Simulation summary

## YSc₃Al₂N₆ (P3m1, no. 156), neutral vacant nitrogen site (site 5 of 6), 48-atom supercell, referenced to the pure elements
MACE-MPA-0 (machine-learned potential) results
E_form: 3.54 eV

## Ge3Si7 (Imm2), Ga substituting for Si (site 2 of 4), 14.3% Ga
DFT-r2SCAN results
calculated highest occupied to lowest unoccupied eigenvalue gap: 0.000 eV

## SnPt₂S₆ (C2/m, no. 12), 2D sheet, 1 monolayer
r2SCAN+D3(BJ) results
enthalpy of formation: -0.47 eV atom⁻¹

## NaLiBa₆N₂ (P6̄m2, no. 187), neutral vacant nitrogen site, 30-atom supercell, referenced to the pure elements
WC results
remark: doubtful: it includes the strain energy of another functional's geometry
E_form: 2.95 eV

## ZrCoBi (F4̄3m, no. 216), (110)-oriented surface, 6.6 Å thick
DFT-PBEsol results
remark: doubtful: it includes the strain energy of another functional's geometry
specific surface energy: 1.69 J m-2

## Y3Sb2As (Immm)
DFT-PBE results
near-Fermi-level density of states (DOS, window half-width ≈ 0.4 eV): 0.164 states/eV per atom
direction-averaged Drude plasma frequency: 2.472 eV
direction-averaged ρλ: 56.29 10⁻¹⁶ Ω m²
energy of mixing ΔE_mix (reference states: YSb and YAs, both in space group Fm3̄m): 24.25 meV atom⁻¹

## rutile-type IrO₂, neutral hydrogen in an interstitial position, 24-atom host supercell, O-rich regime
DFT-r2SCAN results
E_form: 0.07 eV

## BaTlSiH (P3m1, no. 156), (112̄0)-oriented surface, 6.8 Å thick
DFT-PBEsol results
film thickness (nucleus to nucleus): 6.727 Å
minimum distance between any two atoms: 1.851 Å

## Hf2AlTiC4 (Pmmm), neutral Hf-on-Ti antisite, 32-atom cell, from the pure elements
DFT (LDA) results
E_form: -0.27 eV

## Al2PAs (R3m)
MS2 results
remark: doubtful: it includes the strain energy of another functional's geometry
enthalpy of formation: -0.67 eV atom⁻¹

## TiGeSi (F222, no. 22), (110)-oriented surface, 4.3 Å thick
DFT-PBE results
near-Fermi-level density of states (DOS, window half-width ≈ 0.2 eV): 0.534 states/eV per atom

## GaAs (R3̄m, no. 166), neutral interstitial arsenic, 28-atom host supercell, As-rich regime
DFT (LDA) results
remark: doubtful: it includes the strain energy of another functional's geometry
E_form: 2.28 eV

## InGaPSb (R3m, no. 160), neutral gallium-on-indium antisite, -0.75% biaxial epitaxial strain on (0001) (ordered-phase indexing), 28-atom simulation cell
DFT-PBEsol results
average outward displacement of the defect's nearest neighbors: -0.137 Å
max. displacement of host atoms: 0.139 Å

## WSSe (Cm, no. 8)
r2SCAN+rVV10 results
remark: doubtful
electron effective mass m*: 0.53 m₀

## MgS (P6₃mc, no. 186), substitutional copper on the magnesium site (site 1 of 2), 1 of 16 replaced
DFT (LDA) results
total spin moment per cell: 1.001 μ_B
maximum spin magnetic moment on a single atom: 0.368 μ_B

## InCl (Cmcm, no. 63), (100)-oriented surface, 8.6 Å thick
rSCAN results
remark: doubtful: it includes the strain energy of another functional's geometry
specific surface energy: 0.14 J m-2

## VMoN2 (P-6m2), (11-20) surface, 5.6 Å film
DFT-r2SCAN results
near-Fermi-level density of states (DOS, window half-width ≈ 0.2 eV): 0.588 states/eV per atom

## Mg₂PtSi, thin (101̄0)-oriented layer, about 7 Å thick, orientation given in the ordered crystal's axes, with indium in place of the outermost magnesium
DFT-PBEsol results
workfunction: 4.33 eV

## Al₅GaSb₆ (Cm, no. 8), (010)-oriented surface, 13.2 Å thick
vdW-DF2 results
conduction band minimum below the vacuum level: 3.87 eV

## BN, 2D sheet
DFT-HSE06 results
calculated VBM–CBM gap: 5.61 eV

## GeSi₁₁ (P3m1, no. 156), substitutional cobalt on the silicon site (site 3 of 11), 1 of 33 replaced
DFT-r2SCAN results
remark: doubtful: the moment doesn't fit the electron count, so bands are partly filled on this k-mesh
total spin moment per cell: 1.241 μ_B
maximum spin magnetic moment on a single atom: 0.724 μ_B

## LaScIr4 (F-43m), neutral La vacancy, 24-atom cell, from the pure elements
DFT-PBEsol results
E_form: 3.30 eV

## Sn₃Si₄Ge (Cm, no. 8)
PET-MAD-S 1.6 (machine-learned potential) results
G_VRH: 32.14 GPa
Hill-averaged Young's modulus: 81.74 GPa
ω_max(Γ) of the simulation cell: 417.4 cm⁻¹
energy of mixing ΔE_mix (reference states: Sn₃Ge₅ and Sn₃Si₅, both in space group Cm): 4.757 meV atom⁻¹
polycrystalline Poisson's ratio ν (Hill average): 0.272
Vickers hardness predicted by an empirical model: 4.853 GPa

## RbH2PO4 (P21/m)
DFT-PBE results
calculated VBM–CBM gap: 5.00 eV